According to DFT (LDA), η2-CuAl [No. 12] (P1̄ starting geometry) has a shortest interatomic distance involving Cu of 2.352 angstrom.